compound & space group & system & method & remark & result \\
\hline
Bi2Si2O7 & C2/m & (110) surface, 11.1 Å film & SG4 & doubtful: it includes the strain energy of another functional's geometry & surface energy 0.60 J/m² \\
trigonal K2BaMnV2O8 & P-3m1 & - & r²SCAN & - & largest spin moment on one atom 4.316 μB \\
orthorhombic W5Ag3 & Immm & - & TM & doubtful: it includes the strain energy of another functional's geometry & energy of formation 0.64 eV per atom \\
BaHfAs2 & R-3m & (11-20) surface, 4.0 Å film & r²SCAN & - & mean distance to the nearest neighbour 2.761 Å; distance between the film's outermost nuclei 2.575 Å; shortest distance between two atoms 2.594 Å \\